MACE-MPA-0 (machine-learned potential) predicts that NbV₂O₆ [#164] has a bulk modulus of 222 GPa.

MACE-MPA-0 (machine-learned potential) predicts that Co₃PdTe₄ [#10] (under biaxial strain of -2.4% in the (100) plane) has an average volume per atom of 18.5 Å^3/atom.

GGA-PBEsol gives ZrGeSi₂O₈ [#6] a calculated minimum direct energy gap of 1.490 eV.

MACE-MPA-0 (machine-learned potential) predicts that CsSr₂AsCl₂ [#187] has a lowest zone-center optical phonon frequency (negative if imaginary) of 24.58 cm^-1.

PET-OMAD-S (machine-learned potential) predicts that TaNb2C3 [Immm] (remark: without LO-TO splitting) has a highest-frequency Γ mode without LO–TO splitting of 641 cm^-1.

GGA-PBEsol gives Al₂AsBi [#156] (at the lattice parameters of Al₂AsSb) (remark: without LO-TO splitting) a highest-frequency Γ mode without LO–TO splitting of 370 cm^-1.

GGA-PBEsol predicts that BaSrTi₂O₆ [#8] (under biaxial strain of +1.5% in the (001) plane) (remark: without LO-TO splitting) has a highest-frequency Γ mode without LO–TO splitting of 730 cm^-1.

GGA-PBE predicts that Pt₂PdNiSi₄ [#6] (at p = 8 GPa) has a cell parameter a of 5.455 Å, a cell parameter along the b axis of 3.468 Å, a lattice parameter c of 5.886 Å, a volumetric mass density of 9.955 g/cm^3, a mean nearest-neighbour distance of 2.370 Å and a shortest center-to-vertex distance in the Pt coordination polyhedron of 2.357 Å.